Calculated properties

Compound & Space group & Functional & Remark & Result \\
\hline
NiCu₃ & No. 12 & DFT (r2SCAN) & - & lightness (L*) 84; colour parameter a* 0.00; color parameter b* 4; colour coordinate C* (CIELAB) 4 \\
SrPtAgAl₅ & No. 44 & DFT (r2SCAN) & - & reflectivity (450 nm) 60 %; reflectivity (550 nm) 57 %; reflectivity (633 nm) 54 %; reflectivity (650 nm) 54 % \\
TbFe4P12 & Im-3 & DFT (r2SCAN) & metallic, and in good metals electrons carry most of the heat & bulk modulus divided by modulus of rigidity 1.31; longitudinal elastic wave velocity (vl) 7.92 km s⁻¹; transverse acoustic velocity 4.88 km s⁻¹; Debye velocity 5.38 km s⁻¹; Debye characteristic temperature 669 K; minimum lattice contribution to the thermal conductivity 1.7 W/m·K \\
Co3Ir5 & C2/c & DFT (r2SCAN) & - & DOS at EF with SOC 0.94 per eV per atom; cohesive energy including spin-orbit coupling 5.69 eV per atom \\
K₃GeO₃(NH₂) & No. 2 & GW (G₀W₀@r2SCAN) & - & calculated electronic band gap 6.2 eV \\
C₁₂H₈ClFN₄O₇ & No. 2 & r2SCAN+rVV10 & - & calculated minimum direct energy gap 2.14 eV \\
Ca₂Ru₂C₃ & No. 14 & DFT (r2SCAN) & - & electric field gradient Vzz at Ca 3.38 ×10²¹ V/m²; ηQ(Ca) 0.93; magnitude of the Ca quadrupole coupling constant 3.34 MHz; highest-frequency Ca NQR line 0.649 MHz; electric field gradient Vzz at Ru 8.12 ×10²¹ V/m²; ηQ(Ru) 0.55 \\
LiH2AsO4 & Pna21 & r2SCAN shifted to the HSE06 gap & - & direct absorption onset at α = 1 μm⁻¹ 6.55 eV; calculated onset–gap separation (E_onset − E_gap) 0.25 eV; direct absorption onset at α = 10 μm⁻¹ 7.29 eV; α at 589 nm (direct transitions only) 0.00 per μm; theoretical maximum power conversion efficiency of a 0.5 μm thick solar cell from direct absorption 0.0 % \\
Sr₂AgZn₄Sn₃ & No. 115 & DFT (r2SCAN) & - & nearest-neighbour bond length d(Zn–Sn) 2.65 Å; nearest-neighbour bond length d(Ag–Zn) 2.71 Å; nearest-neighbour bond length d(Sr–Sn) 3.44 Å \\
FeCo₇ & No. 123 & DFT (r2SCAN) & - & ε″ (interband, 3 eV) 16; ε″ (interband, 5 eV) 4.3 \\
TiRh₂Pd & No. 123 & DFT (r2SCAN) & - & ε″ (interband, 3 eV) 27; ε″ (interband, 5 eV) 6.3 \\
FrBi(SO4)2 & R-3 & DFT (r2SCAN) & - & formation enthalpy -1.6 eV per atom \\